When the reaction SiH2I2* → SiHI2* + H* on Si-terminated tetragonal WSi2(112) is calculated with rev-vdW-DF2 (remark: not checked against measurements), the ΔE of reaction with adsorbates at infinite separation is -1.31 eV.
When a Zn atom (bonded to 5 O at 1.94 to 2.31 Å) in InGaZnO4 quenched into the amorphous state at 270 K ps⁻¹ (defect-free, quenched sample 8) is calculated with r²SCAN with semicore states (remark: such values missed their lab check; a learned potential made the glass; the sign means little, as η is near 1), the C_Q (e²qQ/h) of ⁶⁷Zn is 19.6 MHz.
We ran GGA-PBEsol on Y/Mo co-substituted Pca2₁ ZrO2 (Y on 12.5% of cation sites, Mo on 6.25% of cation sites) (stress-free, one quasi-random Zr26Y4Mo2O64 cell) and found that its mean static dielectric constant at fixed strain is 28.0, its static dielectric constant along the long a axis at fixed strain is 22.7, its ε_b at fixed strain (static) is 31.1 and its ε_c at fixed strain (static, polar axis) is 30.3.
When gaseous CH3CH2SH is calculated with ωB97X-D3(BJ), the total dipole moment is 1.69 D.